Task: estimate the PBEsol result for interfacial Hf at coincident Mo(110)/Ru(0001) (solute coverage 1 atom per 1.05 nm², 15:16 coincidence cell, 24.7° rotation, Ru strained 3% and 0.9%) (remark: not checked against measurements; an idealized interface, with no sites tried inside the Ru).
Answer: lowest segregation energy, referenced to a substitutional site in bulk Mo (negative values favour segregation) -0.30 eV

Q: What does r2SCAN give for La at the Σ7 [-111] symmetric tilt boundary with a (321) boundary plane in bcc Mo (Mo substitutional site, 2.3 Å off the boundary plane, 1 solute/0.93 nm²) (remark: this method missed its lab check)?
A: The energy change on moving the solute from a substitutional site in bulk Mo to the segregation site is -1.74 eV.

Task: estimate the PBEsol result for nickel at the Mo(110)//bcc Ta(110) coincidence interphase boundary (solute coverage 1 atom per 0.63 nm², 9:8 coincidence cell, 19.5° rotation, Ta strained 1.1% and 1.1%) (remark: not checked against measurements; an idealized interface, with no sites tried inside the Ta; an atom of the conductor has entered the other material).
Answer: lowest segregation energy, referenced to a substitutional site in bulk Mo (negative values favour segregation) -1.21 eV

Task: estimate the r2SCAN result for Zn-segregated Mo(110)/TiN(001) coincidence interface (solute in place of Mo, 1.0 Å away from the interface plane, areal density one solute per 0.84 nm², 12:10 cell matching, rotation angle 26.2°, TiN in-plane strains of -1.9% and -4.1%) (remark: not checked against measurements; an idealized interface, with no sites tried inside the TiN).
Answer: energy change on moving the solute from a substitutional site in bulk Mo to the segregation site -0.24 eV